Zr2TiGe2 [P4/mbm] / PBEsol / elastic constant C33: 213.1 GPa / elastic constant C44: 115.6 GPa / Poisson's ratio (Hill average): 0.237 / longitudinal speed of sound in a polycrystal: 6.092 km/s / transverse speed of sound in a polycrystal: 3.578 km/s / elastic Debye temperature: 450.8 K
monoclinic Ag2Ga2STe3 [C2] / r2SCAN / bulk modulus: 50 GPa
rhombohedral La2Zr3Zn2(11-20) surface [R3m], film thickness 10.2 Å / r2SCAN / density of states within about 0.2 eV of the Fermi level: 1.073 states/eV per atom
monoclinic zirconium trisulphide (ZrS3) [P21/m], Mn_S (site 1 of 3), substituted fraction x = 1/24 / rVV10 (remark: doubtful: the moment doesn't fit the electron count, so bands are partly filled on this k-mesh) / calculated gap between filled and empty levels: 0.000 eV
cubic barium silicide, La_Ba, substituted fraction x = 1/8 / PET-MAD-S 1.6 (machine-learned potential) / substitution energy: -0.10 eV
trigonal Ni3Cu2Al(0001) surface [P-3m1], film thickness 6.2 Å / EAM (force field) / surface energy: 1.52 J/m2
rhombohedral Mg2Fe3P [R-3m], In_Mg, In doping level: 25% / PBEsol+DMFT (remark: not the ground state) / largest lasting moment of a d shell in the paramagnet: 1.235 μB / largest instantaneous moment of a d shell: 2.022 μB
triclinic Sc3In7 [P-1] / r2SCAN+SOC / density of states within about 0.4 eV of the Fermi level: 0.492 states/eV per atom
rhombohedral BeCd4SSe4 [R3m] / PET-OMAD-S+D3(BJ) (machine-learned potential) / bulk modulus: 60 GPa
orthorhombic LaFe2PN [Cmcm] / MACE-MPA-0 (machine-learned potential) / volume: 13.3 Å³/atom
TiWPt2Si4 [P4/mmm], Nb substituting for Ti, 1 in 4 / PBEsol / substitution energy: 0.40 eV
tetragonal Mg5Pt3(101) surface [I4/mcm], film thickness 11.7 Å / PBEsol (remark: doubtful) / density of states within about 0.2 eV of the Fermi level: 0.436 states/eV per atom
C49 titanium disilicide [Cmcm], V_Si^0 (8-fold site), supercell size: 30 atoms, chemical potential limit: Ti-rich / LDA (remark: doubtful: it includes the strain energy of another functional's geometry) / formation energy: 0.72 eV
triclinic H4CdCN2OCl2 [P-1], Te_Cl (2-fold site), substituted fraction x = 1/8 / r2SCAN+rVV10 / substitution energy: 3.22 eV
B2 NiMn, W_Mn, W doping level: 12.5% / PBEsol+DMFT / largest lasting moment of a d shell in the paramagnet: 3.740 μB / largest instantaneous moment of a d shell: 3.855 μB
YRh4Ge2 [P42/mnm], Ru substituting for Rh, 1 in 16 / PBEsol / substitution energy: 0.59 eV
orthorhombic Ir5Pt(100) surface [Cmmm], film thickness 5.8 Å / PBEsol / surface energy: 3.09 J/m2
rhombohedral Mg2SeTe(11-20) surface [R-3m], film thickness 10.0 Å / MS2 (remark: doubtful: it includes the strain energy of another functional's geometry) / surface energy: 0.66 J/m2
paramontroseite vanadium(IV) oxide / r2SCAN+D3(BJ)-ATM / density of states within about 0.4 eV of the Fermi level: 0.405 states/eV per atom / spin polarisation near the Fermi level: 99.91 % / largest spin moment on one atom: 0.913 μB
monoclinic Mg2HgZnSe2S2 [C2] / SCAN+rVV10 / formation energy: -1.03 eV/atom
tetragonal iron disilicide (FeSi2) [P4/mmm], Bi_Si, substituted fraction x = 1/16 / r2SCAN / density of states within about 0.4 eV of the Fermi level: 0.267 states/eV per atom / spin polarisation near the Fermi level: 21.64 % / net spin moment of the cell: 3.174 μB / largest spin moment on one atom: 1.058 μB
Rh3Ga [Pmmn] / r2SCAN+SOC / density of states within about 0.2 eV of the Fermi level: 0.838 states/eV per atom
rhombohedral Ti2WMoC4(11-20) surface [R3m], film thickness 7.6 Å / r2SCAN / work function: 3.96 eV
cubic ZrMnRh2 [Fm-3m] / HSE06 / calculated band gap: 0.00 eV